Crystal	Space group	System	Functional	Result
HfCSi	Fdd2	at 1.5 GPa	DFT-PBE	theoretical density 8.757 g/cc; average nearest-neighbour interatomic distance 2.019 Å; mean distance between the carbon site and the 14 closest atoms 2.827 Å
Ag$_2$H$_2$OTe	Pm, no. 6	-	DFT-PBE	calculated band gap 0.00 eV
C$_8$Ta$_7$Zr	P2/m, no. 10	under 7.5 GPa pressure	DFT (LDA)	N(E) within ~0.4 eV of E$_F$ 0.312 states/eV per atom
Ba$_2$O$_6$PbTi	P4/mmm, no. 123	-	DFT-PBE	G$_{VRH}$ 77.94 GPa; polycrystalline Young's modulus (Hill) 192.9 GPa; c$_{11}$ 230.6 GPa; c$_{12}$ 72.78 GPa; c$_{13}$ 68.06 GPa; c$_{33}$ 222.6 GPa
HfO$_5$W	C2, no. 5	(100) plane strained biaxially by +3.6%, remaining dimensions unchanged	DFT-r2SCAN	electron band mass 2.29 m_e
AlGa$_2$InO$_6$	R3, no. 146	biaxial ε$_∥$ = +0.5%, (0001) plane	PBE+D3	calculated band gap 2.28 eV
F$_4$Sn	I4/mmm, no. 139	biaxial ε$_∥$ = +1.6%, (001) plane	r2SCAN+D3(BJ)	electron band mass 0.57 m_e
Co$_2$PdSi$_6$	P$\bar{3}$m1, no. 164	-	DFT-PBE	N(E) within ~0.2 eV of E$_F$ 0.261 states/eV per atom